Calculated properties

When ZrGeO4 in I41/a is calculated with r2SCAN meta-GGA, the hole effective mass in the heaviest direction is 24.91 mₑ, the splitting between the top two valence bands at the VBM is 0.00 eV, the minimum splitting between the top two valence bands near the VBM is 0.00 eV and the absolute VBM offset between spin channels is 0.00 eV.
We ran r2SCAN+rVV10 on SrAg2Sn2Cl8 in Pnn2 and found that its hole effective mass in the heaviest direction is 21.16 mₑ, its splitting between the top two valence bands at the VBM is 0.04 eV, its minimum splitting between the top two valence bands near the VBM is 0.00 eV and its absolute VBM offset between spin channels is 0.00 eV.
We ran a calculation of effective masses (r2SCAN on HSE06's structure, without spin-orbit coupling) on orthorhombic Ga4Ca3O9 in Cmm2, orthorhombic (remark: or more) and found that its hole effective mass in the heaviest direction is 50 mₑ.
When InAl2As3 in Cmc21 is calculated with r2SCAN meta-GGA, the hole effective mass in the heaviest direction is 1.09 mₑ, the splitting between the top two valence bands at the VBM is 0.01 eV, the minimum splitting between the top two valence bands near the VBM is 0.00 eV and the absolute VBM offset between spin channels is 0.00 eV.
When tetragonal Sr3Al2O6 (tristrontium aluminate) in I4/mmm, tetragonal is calculated with r2SCAN meta-GGA (remark: or more), the hole effective mass in the heaviest direction is 50 mₑ.
When LiGaAl2O2N2 in P21 is calculated with a calculation of effective masses (r2SCAN on HSE06's structure, without spin-orbit coupling) (remark: or more), the hole effective mass in the heaviest direction is 50 mₑ.
When CdBeSe2 in I-42d is calculated with r2SCAN+rVV10, the hole effective mass in the heaviest direction is 0.73 mₑ, the splitting between the top two valence bands at the VBM is 0.11 eV, the minimum splitting between the top two valence bands near the VBM is 0.04 eV and the absolute VBM offset between spin channels is 0.00 eV.
We ran r2SCAN meta-GGA on tetragonal Zn3Mg4O7 in I4/mmm, tetragonal and found that its hole effective mass in the heaviest direction is 10.06 mₑ, its splitting between the top two valence bands at the VBM is 0.03 eV, its minimum splitting between the top two valence bands near the VBM is 0.02 eV and its absolute VBM offset between spin channels is 0.00 eV.
We ran r2SCAN+rVV10 on Cs2Rb3Na2Ag8V5O20 in I-42m (remark: or more) and found that its hole effective mass in the heaviest direction is 50 mₑ.
When K6Ta4O13 in P4/mmm is calculated with a calculation of effective masses (r2SCAN on HSE06's structure, without spin-orbit coupling) (remark: or more), the hole effective mass in the heaviest direction is 50 mₑ.
We ran r2SCAN meta-GGA on Sr4Sm4Ga3AlO16 in P4mm (remark: or more) and found that its hole effective mass in the heaviest direction is 50 mₑ.
When NaCaAsO4 in Cmcm is calculated with r2SCAN+rVV10 (remark: or more), the hole effective mass in the heaviest direction is 50 mₑ.
When monoclinic PdCd7Ag16Si8Se24S8 in Cm, monoclinic is calculated with r2SCAN meta-GGA (remark: or more), the hole effective mass in the heaviest direction is 50 mₑ.
We ran r2SCAN meta-GGA on tetragonal Ga4BeLiAs5 in I-4, tetragonal and found that its hole effective mass in the heaviest direction is 0.36 mₑ, its splitting between the top two valence bands at the VBM is 0.09 eV, its minimum splitting between the top two valence bands near the VBM is 0.02 eV and its absolute VBM offset between spin channels is 0.00 eV.
When orthorhombic ordered Mg0.7Zn0.3O in Pmmn, orthorhombic is calculated with a calculation of effective masses (r2SCAN on HSE06's structure, without spin-orbit coupling) (remark: or more), the hole effective mass in the heaviest direction is 50 mₑ.
When orthorhombic V4AlMg2LiO8 in C222, orthorhombic is calculated with r2SCAN+U (remark: or more), the hole effective mass in the heaviest direction is 50 mₑ.
We ran r2SCAN+rVV10 on Mg2CdBe2Te5 in Cc and found that its hole effective mass in the heaviest direction is 1.48 mₑ, its splitting between the top two valence bands at the VBM is 0.04 eV, its minimum splitting between the top two valence bands near the VBM is 0.01 eV and its absolute VBM offset between spin channels is 0.00 eV.
When monoclinic HgAg2GeS4 in Pc, monoclinic is calculated with r2SCAN meta-GGA, the hole effective mass in the heaviest direction is 1.60 mₑ, the splitting between the top two valence bands at the VBM is 0.03 eV, the minimum splitting between the top two valence bands near the VBM is 0.00 eV and the absolute VBM offset between spin channels is 0.00 eV.
We ran r2SCAN+rVV10 on orthorhombic BeCdTe2 in Pna21, orthorhombic and found that its hole effective mass in the heaviest direction is 1.11 mₑ, its splitting between the top two valence bands at the VBM is 0.02 eV, its minimum splitting between the top two valence bands near the VBM is 0.00 eV and its absolute VBM offset between spin channels is 0.00 eV.
We ran r2SCAN+rVV10 on BaPbS2 in Amm2 and found that its hole effective mass in the heaviest direction is 0.98 mₑ, its splitting between the top two valence bands at the VBM is 0.28 eV, its minimum splitting between the top two valence bands near the VBM is 0.15 eV and its absolute VBM offset between spin channels is 0.00 eV.
We ran r2SCAN meta-GGA on tetragonal ZrBe4N4 in P4/nbm, tetragonal and found that its hole effective mass in the heaviest direction is 6.36 mₑ, its splitting between the top two valence bands at the VBM is 0.70 eV, its minimum splitting between the top two valence bands near the VBM is 0.30 eV and its absolute VBM offset between spin channels is 0.00 eV.
When trigonal PrRb2Te2Br in P-3m1, trigonal is calculated with r2SCAN+rVV10 (remark: or more), the hole effective mass in the heaviest direction is 50 mₑ.
We ran r2SCAN+rVV10 on monoclinic Dy3CdO2B2H8Br4F in Pm, monoclinic (remark: or more) and found that its hole effective mass in the heaviest direction is 50 mₑ.
When triclinic Ti11Zr3Ag2Sr16O48 in P1, triclinic is calculated with r2SCAN meta-GGA (remark: or more), the hole effective mass in the heaviest direction is 50 mₑ.
We ran r2SCAN meta-GGA on celestine (strontium sulfate) and found that its hole effective mass in the heaviest direction is 17.24 mₑ, its splitting between the top two valence bands at the VBM is 0.12 eV, its minimum splitting between the top two valence bands near the VBM is 0.00 eV and its absolute VBM offset between spin channels is 0.00 eV.
We ran r2SCAN+rVV10 on orthorhombic SrNa2TeI2 in Pmmn, orthorhombic (remark: or more) and found that its hole effective mass in the heaviest direction is 50 mₑ.